DFT results

compound	space group	system	functional	remark	result
Sr2Ca4La	P3m1	-	HSE06	-	calculated E_gap 0.0 eV
Ag12InAl3	P4/mmm	neutral silver vacancy (site 2 of 5), 32-atom cell, from the pure elements	MACE-MPA-0 (machine-learned potential)	-	E_form 0.7 eV
PtAu3	P4/mmm	-	r²SCAN+rVV10	-	electronic density of states near the Fermi level (within about 0.2 eV) 0.380 states/eV per atom; average band velocity magnitude at E_F 8.637 10⁵ m/s
cadmium metaniobate	Amm2	-	PET-OMAD-S+D3(BJ) (machine-learned potential)	-	cell volume per atom 19 Å³/atom
In3P2As	I-4m2	-	r2SCAN	-	cell volume per atom 27 Å³/atom
Co4Ni2Al9	R3	-	EAM (force field)	-	highest Gamma-point phonon wavenumber of the calculated cell 341.3 cm^-1; alloy formation enthalpy from the P-3m1 parent compounds Co2Al3 and Ni2Al3 0.432 meV/atom
MgIn2	Cm	-	HSEsol	-	calculated E_gap 0.0 eV
BaRu2Ge2(010) slab	Fddd	15.7 Å film	r²SCAN+SOC	doubtful: it includes the strain energy of another functional's geometry	E_surf 1.6 J/m²